Calculated properties

[ωB97M-V/SMD//B3LYP-D4] the aqueous cleavage of the Si-Si bond of SiH3-SiH3 (a cluster model of silicon) by F⁻, 6 further explicit waters, etchant at 1 mol/L, associative path (remark: this method missed its lab check; no saddle was found, so a constrained structure stands in for it): E_elec of the Si–Si cleavage transition state TS2 relative to the sum of the isolated reactant energies = 44.0 kJ mol⁻¹, ΔE‡_elec (separated reactants → TS3, Si–O bond formation) = 38.3 kJ mol⁻¹
[r²SCAN] amorphous In-Zn oxide (In:Zn = 1:5), O atom (of those within 4 Å) whose 1s level changes most at an O vacancy holding one H (charge +1) (remark: such values missed their lab check; a learned potential made the glass; some sites include a lasting rearrangement of the glass): ⟨abs(C_Q)⟩ of ¹⁷O over 5 sites bonded to 4 Zn = 2.39 MHz
[HSE06] oxygen vacancy with an added hydrogen atom near the interface of orthorhombic Hf0.5Zr0.5O2(100) deposited on amorphous SiO2, within orthorhombic-phase Hf0.5Zr0.5O2 at a distance of 3.0 Å from interface 1 (remark: one site in one model; a nearby site is lower; a lower state of another sort isn't counted; the passivant doesn't stay bonded at the defect; not checked against measurements): energy required to remove the H atom to a free neutral atom at fixed defect charge +2 = 0.92 eV
[r²SCAN] InP (indium(III) phosphide) in F-43m, Ge_P at the In core of the 90° Shockley partial dislocation, Burgers vector 1/6⟨112⟩, line along ⟨110⟩, glide plane (111), core structure: glide set, with the double-period reconstruction, one defect per 16.7 Å of line (remark: this method missed its lab check in Si; includes the potential of a charged line, which depends on the cell): dislocation binding energy (positive = attractive), E_F at 64% of the gap above the VBM, charge +1 at the core and -1 in the bulk = 0.73 eV, binding energy to the dislocation in charge state +1 (positive = attractive) = 1.96 eV, binding energy to the dislocation in charge state -1 (positive = attractive) = 0.32 eV
[r²SCAN] β-Ga2O3 in C2/m, Li on Ga's site next to S on O's site, charge 0, on the Ga site with 4 O at 1.84 to 1.87 Å and the O site with 3 Ga at 1.84 to 1.94 Å (remark: such values missed their lab check): O 1s E_B(defective) − E_B(pristine) in the initial-state picture for an atom 3.5 Å from the defect centre = 0.04 eV, O 1s E_B(defective) − E_B(pristine) in the initial-state picture for an atom 3.6 Å from the defect centre = -0.16 eV, O 1s E_B(defective) − E_B(pristine) in the initial-state picture for an atom 4.3 Å from the defect centre = -0.31 eV, O 1s E_B(defective) − E_B(pristine) in the initial-state picture for an atom 4.4 Å from the defect centre = 0.32 eV
[r2SCAN on HSE06 geometries] ferroelectric orthorhombic hafnium dioxide, complex of a substitutional F impurity at the O site and a substitutional F impurity at the O site (F_{O}–F_{O}), charge -1, spin 1/2, on the O site with 3 Hf at a mean 2.10 Å and the O site with 4 Hf at a mean 2.18 Å, about C1 symmetry, nucleus: Hf with 6 O at 2.13 to 2.23 Å and 1 F at 2.30 Å, 3.31 Å from the atom with the most spin (remark: hardly checked against measurements for such a metal; this charge is never the stable one; the electron may be partly the host's own; the orbital term is left out, and may be large; the isotropic part lacks core polarization): Hf-177 isotropic HFCC = -35.1 MHz, ¹⁷⁷Hf anisotropic hyperfine parameter b (A∥ = a + 2b) = 2.09 MHz
[RPBE ΔSCF on r2SCAN+rVV10 geometries] pristine CoSi2(111) terminated by a complete Si–Co–Si triple layer, surface Si atom (bonded to 3 Co and 2 Si, and to O of the adsorbate; 0.1 Å below the adsorbate-free surface's top heavy atom; one of 2 alike) beside intact adsorbed RuO4, at a coverage of 0.91/nm² (remark: its lab check passed, but had no case like this; partly dissociated, with a bond stretched by over 18%; may be in another magnetic state; at best metastable, as a reacted form is lower; a bond of the surface opens): binding energy of the Si 2p3/2 photoemission line (zero at the Fermi level, calibrated using one measured line) = 99.64 eV, Si 2p3/2 BE shift from the substrate signal = 0.14 eV
[HSE06 on r2SCAN geometries] amorphous mixed oxide of indium, gallium and zinc in the atomic proportions 10:1:1, O atom (bonded to 4 In; 3.00 Å from the defect) at interstitial H (charge -1; as a hydroxyl; nearest metals In at 2.7 Å, In at 2.8 Å, Zn at 2.9 Å, In at 3.2 Å and In at 3.3 Å) (remark: such values missed their lab check; a learned potential made the glass; it may ionize in a larger cell; metals trap two of the electrons, and in HSE06 such forms are almost never as stable as charge +1): ¹⁷O QCC (C_Q) = 2.91 MHz
[r2SCAN on HSE06 geometries] ordered Hf0.5Zr0.5O2 in Pc, substitutional Sb impurity at the Hf site (Sb_{Hf}), polar orthorhombic phase, Hf and Zr in alternate (001) planes, charge 0, spin 1/2, about C1 symmetry, nucleus: O with 2 Zr at 2.11 to 2.23 Å, 1 Hf at 2.19 Å and 1 Sb at 2.33 Å, 2.33 Å from the atom with the most spin (remark: this charge is never the stable one): nuclear quadrupole coupling constant of ¹⁷O = -2.28 MHz, Voronoi spin population of the atom = 0.098 electrons
[harmonic transition-state theory on optB88-vdW//rev-vdW-DF2] elementary step Mo((CH3)3CN)2(N(CH3)2)2(ads) → Mo((CH3)3CN)2(CH3NCH2)(N(CH3)2)(ads) + H(ads) on CO-precovered Mo(110) (9.1 CO nm⁻²), simulation cell of 1.75 nm² in the surface plane (remark: the same calculation in rev-vdW-DF2 missed its lab check on clean surfaces' barriers; may be too fast, as any rise to the separated fragments isn't counted): log10(k_f/s⁻¹) at 200 °C = 10.2, log10(k_f/s⁻¹) at 300 °C = 10.8, log10(k_f/s⁻¹) at 400 °C = 11.2
[HSE06] gallium vacancy near the interface of HfO2 with the (110) surface of GaAs, 7.1 Å into GaAs from interface 2, lower (110) face of GaAs against HfO2, site bonded to 4 As (remark: one site in one model; this method missed its lab check): vertical transition level relative to the valence band maximum of GaAs, q = -2 → -3 = 0.96 eV, E_relax after vertical transition (-2 → -3) = 0.30 eV, vertical transition level relative to the valence band maximum of GaAs, q = -3 → -2 = 0.49 eV, E_relax after vertical transition (-3 → -2) = 0.17 eV, mass-weighted atomic displacement on charge capture or emission, ΔQ (-2/-3) = 3.2 amu^½ Å
[r2SCAN+rVV10] (2×2)-O/Ru(0001) (0.25 ML, hcp hollow), surface O atom (bonded to Ru, and to Si of the adsorbate; 0.7 Å above the adsorbate-free surface's top heavy atom) beside intact adsorbed SiH2(NMe2)2, at a coverage of 0.99/nm² (remark: at best metastable, as a reacted form is lower; a bond of the surface opens): bonded O–Ru distance = 1.99 angstrom, O–Si(ads) bond length = 1.65 angstrom
[r2SCAN-D4//ωB97X-D3(BJ)] protolytic elimination of HCl from GeCl2(NH2)2 + NH3 to form GeCl(NH2)3 in the gas phase: enthalpy of reaction at 298 K = 58.4 kJ mol⁻¹
[HSE06] cubic Y2O3 in Ia-3, Ge on Y's site next to Hf on Y's site, charge -1, spin 1/2, on the Y site with 6 O at a mean 2.28 Å and the Y site with 6 O at a mean 2.28 Å, about C1 symmetry, nucleus: O with 1 Ge at 1.95 Å and 3 Y at 2.26 to 2.37 Å, 1.95 Å from the atom with the most spin: ¹⁷O HFC principal value A_ii (lowest in magnitude) = 1.48 MHz, ¹⁷O principal hyperfine coupling constant (middle by magnitude) = 1.62 MHz, ¹⁷O A-tensor eigenvalue of largest magnitude = -18.8 MHz, core spin-polarisation contribution to A_iso(¹⁷O) = 4.84 MHz
[PBE0-D3(BJ)//ωB97X-D3(BJ)] gas-phase ion-pair formation e⁻ + Co(CO)(NO)(NMe3) → Co(CO)(NMe3)⁺ + NO⁻ + e⁻ (remark: not checked against measurements): thermochemical threshold at 0 K = 7.22 eV
[RPBE on rescaled rev-vdW-DF2 geometries] S ingress at the Si-terminated (10-12) face of NbSi2, sulfur at 1.0 atoms per nm², moving from its lowest energy minimum at depths up to 2.15 Å to its lowest at depths of 2.15 to 4.3 Å (remark: not checked against measurements; a host atom moved far off its site; metastable, as a structure with a displaced host atom lies over 1 eV lower; the saddle leads to a state with a displaced host atom; not the effective barrier, as the route passes a lower minimum that would trap the atom): energy of the saddle point relative to the starting site, without zero-point energy = 0.99 eV
[r2SCAN+rVV10] 1 Ti_Mg + 2 Li_Mg in 16-formula-unit rock-salt MgO, lowest-energy configuration found, zero stress, space group I4/mmm, pseudocubic axes with a ≤ b ≤ c (remark: not checked against measurements): a = 4.157 angstrom, b lattice parameter = 4.194 angstrom, length of lattice vector c = 4.194 angstrom, V_f.u. = 18.28 Å^3
[LAK on r2SCAN geometries] amorphous mixed oxide of indium, gallium and zinc in the atomic proportions 2:2:1, hydroxyl's H at interstitial H (charge +1) (remark: such values missed their lab check, which had only other elements; a learned potential made the glass; some sites include a lasting rearrangement of the glass): average absolute value of C_Q(²H) across 33 sites = 0.231 MHz, minimum magnitude of the ²H quadrupolar coupling constant C_Q over 33 sites = 0.120 MHz, ²H nuclear quadrupole coupling constant C_Q (absolute value, maximum over 33 sites) = 0.299 MHz, variability (1 SD) in the magnitude of the ²H QCC (C_Q) across 33 sites = 0.043 MHz
[RPBE//r2SCAN+rVV10] bare β-Si3N4(0001), reaction SiH2(NEt2)2 → SiH2(NEt2)* + NEt2* (dissociative adsorption), periodic cell with a 1.50 nm² cross section (remark: not checked against measurements): ΔE from the isolated reactants to the product at the lowest-energy site found = -2.00 eV
[HSE06 ΔSCF on r2SCAN geometries] amorphous In-Ga-Zn oxide (In:Ga:Zn = 5:1:3), In atom (neighbours O at 2.10, 2.12, 2.20 and 2.22 Å; H at 1.83 Å; nearest metal In at 3.04 Å; 1.83 Å from the defect) at an O vacancy with one H 2.5 Å away (charge -1; as H on metal; the missing O was bonded to 3 In and 1 Zn; the metals nearest to the vacant site are In at 1.6 Å, In at 1.8 Å, Zn at 2.7 Å, In at 2.7 Å and In at 3.3 Å) (remark: not checked against measurements; a learned potential made the glass; metals trap two of the electrons, and in HSE06 such forms are almost never as stable as charge +1; without the cell's charged background, about 0.2 eV higher per unit of positive charge): indium 3d core-level binding energy minus its mean value in the film without defects = -0.41 eV
[RPBE//rev-vdW-DF2] transfer of one hydrogen atom from Si3H8* to the surface, leaving SiH3SiH2SiH2*, on Cl-modified NiSi(111) (Ni/Si-terminated, 6.9 preadsorbed Cl/nm²), simulation cell of 1.16 nm² in the surface plane (remark: not checked against measurements; an adsorbed state may be short-lived; the layer rearranges into a higher form than its reference, and a lower one may exist): ΔE_r (each adsorbed species calculated separately) = -0.05 eV
[r²SCAN] V atom occupying an Ni site in amorphous Ni55W45, arithmetic mean over sites (remark: not checked against measurements; a learned potential made the glass; only 1 site gave a value; sites were chosen for an easy hop of the host's atom): barrier to jump into a neighbouring Ni vacancy = 0.17 eV
[r2SCAN+rVV10] polar orthorhombic (Pca21) Hf0.5Zr0.5O2 with La on 6.25% of the cation sites and H on 3.12% of the anion sites, stress-free, one quasi-random Hf15Zr15La2O62H2 cell, uniform polarization reversal through the tetragonal structure: transition-state cell volume normalised by the number of cation sites = 34.24 Å^3, calculated energy gap (at the transition state) = 4.58 eV
[PW6B95-D3(BJ)//ωB97X-D3(BJ)] protolytic elimination of HCl from RhClI2 + HI to form RhI3 in the gas phase (remark: the same calculation in ωB97M-V missed its lab check on activation energies; a ground state's spin is unsure): enthalpy barrier at 298 K with respect to the free reactants on the singlet potential energy surface = -41.0 kJ mol⁻¹